Computed values

Crystal & Space group & System & Functional & Remark & Isotropic hyperfine coupling constant of ¹⁷⁷Hf [MHz] & ¹⁷⁷Hf anisotropic hyperfine parameter b (A∥ = a + 2b) [MHz] \\
\hline
monoclinic HfO2 & P21/c & In on Hf's site next to Lu on Hf's site, charge -1, spin 1/2, about C1 symmetry, nucleus: Hf with 7 O at 2.05 to 2.21 Å, 2.1 Å from the atom with the most spin & hybrid DFT (HSE06) & this charge is never the stable one; the isotropic part lacks core polarization & -21.7 & -0.82 \\